Pd2Ge3 (space group P63/mmc, hexagonal)
functional: DFT-r2SCAN
B_0: 117 GPa

Ta3W2CN4 (space group P3m1, trigonal), using the Ta3Zr2CN4 cell parameters
functional: DFT-r2SCAN
B_0: 258 GPa